Calculated properties

orthorhombic Al2AsSb in C222, neutral Al vacancy (VAl) (site 1 of 2), 24-atom cell, from the pure elements by DFT-r2SCAN (remark: doubtful: it includes the strain energy of another functional's geometry) -> E_f 3.37 eV
orthorhombic HfZrNbN3 in Imm2, neutral Nb-on-Hf antisite defect (NbHf), 30-atom cell, from the pure elements by PW91 (remark: doubtful: it includes the strain energy of another functional's geometry) -> E_f 1.50 eV
beta-Si3N4, neutral N vacancy (VN) (site 1 of 2), 28-atom cell, N-rich by DFT-PBE -> E_f 5.58 eV
tetragonal WGe2 in I4/mmm, neutral B interstitial (B_i), 27-atom cell, W-rich by DFT (LDA) (remark: doubtful: it includes the strain energy of another functional's geometry) -> E_f 3.43 eV
MoTe4Br, neutral Mo vacancy (VMo) in a sheet, 36-atom cell, from the pure elements by DFT-PBEsol -> E_f 2.40 eV
BaIn2SiGe in I4mm, neutral Ba-on-In antisite, 25-atom cell, from the pure elements by DFT-PBEsol (remark: doubtful) -> E_f 0.04 eV
tetragonal HfZr2N3 in I4/mmm, neutral N vacancy (VN) (next to 4 Hf and 2 Zr), 30-atom cell, from the pure elements by DFT-PBE (remark: doubtful: it includes the strain energy of another functional's geometry) -> E_f 3.25 eV
triclinic GaAl3As4 in P1, neutral Ga vacancy (VGa), 32-atom cell, from the pure elements by revPBE (remark: doubtful: it includes the strain energy of another functional's geometry) -> E_f 3.33 eV
HfZrO4 in Pc, neutral O vacancy (site 1 of 4), 24-atom cell, from the pure elements by DFT (LDA) -> E_f 6.90 eV
orthorhombic Na4Cl3Br in Immm, neutral Br vacancy (VBr), under -0.75% of biaxial strain in the (100) plane, 32-atom cell, from the pure elements by MACE-MPA-0 (machine-learned potential) -> E_f 3.35 eV
tetragonal HfZr2TiO8 in I-4, neutral Zr vacancy (VZr) (4-fold site), 24-atom cell, from the pure elements by MACE-MPA-0 (machine-learned potential) -> E_f 14.14 eV
fcc Zr, neutral Zr self-interstitial (Zr_i), 27-atom cell, from the pure elements by SevenNet-l3i5 (machine-learned potential) -> E_f 3.78 eV
marcasite-type FeSe2 in Pnnm, neutral Fe vacancy, 24-atom cell, Fe-rich by PET-OMat-S (machine-learned potential) -> E_f 1.59 eV
fluorite-type CoSi2 in Fm-3m, neutral Co interstitial, 24-atom cell, Si-rich by DFT-PBE -> E_f 1.09 eV
cubic Li2S, neutral S vacancy (VS), 48-atom cell, S-rich by DFT-r2SCAN -> E_f 5.32 eV
PdTe2 in Pa-3, neutral Te vacancy, 24-atom cell, Te-rich by DFT-r2SCAN (remark: doubtful: it includes the strain energy of another functional's geometry) -> E_f 1.44 eV
Ta2Nb2C3 in R3m, neutral Ta interstitial, 28-atom cell, from the pure elements by DFT-r2SCAN (remark: doubtful: it includes the strain energy of another functional's geometry) -> E_f 9.40 eV
hexagonal MoWSe4 in P-6m2, neutral Mo vacancy (VMo), 24-atom cell, from the pure elements by PET-OMat-S+D3(BJ) (machine-learned potential) -> E_f 4.89 eV
rhombohedral Co4GeSi3 in R3, neutral Co vacancy (VCo) (next to 6 Co, 2 Ge and 5 Si), 32-atom cell, from the pure elements by DFT-PBEsol (remark: doubtful: it includes the strain energy of another functional's geometry) -> E_f 1.23 eV
orthorhombic GaAlNP in Pmm2, neutral P vacancy (VP), under -0.5% of biaxial strain in the (001) plane ({001} on the underlying tetragonal axes), 32-atom cell, from the pure elements by PET-MAD-S 1.6 (machine-learned potential) -> E_f 1.76 eV
trigonal NbWSe2Te2 in P3m1, neutral Se-on-W antisite defect (SeW), 24-atom cell, from the pure elements by optB88-vdW (remark: doubtful: it includes the strain energy of another functional's geometry) -> E_f 3.65 eV
zinc-blende SiGe, neutral Si-on-Ge antisite defect (SiGe), 54-atom cell, Ge-rich by DFT-r2SCAN (remark: doubtful: it includes the strain energy of another functional's geometry) -> E_f -0.05 eV
Ge3SiO8 in C2/m, neutral Si vacancy, 48-atom cell, from the pure elements by DFT-PBEsol -> E_f 14.88 eV
tetragonal MgPbO2 in P4mm, neutral Pb vacancy (VPb), 32-atom cell, from the pure elements by SevenNet-0+D3(BJ) (machine-learned potential) -> E_f 2.98 eV
monoclinic SnGeS3Se in C2/m, neutral Cu interstitial (Cu_i), 24-atom cell, from the pure elements by DFT (LDA) -> E_f -0.57 eV
trigonal K2TiF6 in P-3m1, neutral F vacancy (VF), 27-atom cell, from the pure elements by DFT-PBEsol -> E_f 5.15 eV
orthorhombic SiP2 in Pbam, neutral Si vacancy (VSi) (site 2 of 2), 48-atom cell, P-rich by PBE+D3(BJ) -> E_f 2.15 eV
orthorhombic Mg5ZnCdSe7 in Imm2, neutral Cd self-interstitial (Cd_i), 28-atom cell, from the pure elements by DFT-r2SCAN -> E_f 2.61 eV
NbMoSSe3 in P3m1, neutral Mo-on-Se antisite (site 3 of 3), 24-atom cell, from the pure elements by rev-vdW-DF2 -> E_f 3.52 eV
trigonal Sn3S5Se in P3m1, neutral Sn self-interstitial (Sn_i), 36-atom cell, from the pure elements by DFT-r2SCAN (remark: doubtful: it includes the strain energy of another functional's geometry) -> E_f 1.45 eV
cubic YRh3C in Pm-3m, neutral C vacancy (VC), 40-atom cell, from the pure elements by DFT-PBEsol -> E_f -0.30 eV
zinc-blende TiC in F-43m, neutral Ti interstitial, 54-atom cell, Ti-rich by SevenNet-l3i5 (machine-learned potential) -> E_f -1.80 eV